First-principles data

- pyrite-type RuS2 (space group Pa-3): GGA-PBEsol effective mass of electrons 0.34 mₑ
- SnGe2SiO8 (space group C2): GGA-PBEsol effective mass of electrons 0.53 mₑ
- ZnAl2SiN4 (space group Pm): GGA-PBE effective mass of electrons 0.31 mₑ
- Al4Se3S (space group P3m1), under biaxial strain of +2.4% in the (0001) plane, other dimensions fixed: r2SCAN+D3(BJ) effective mass of electrons 0.48 mₑ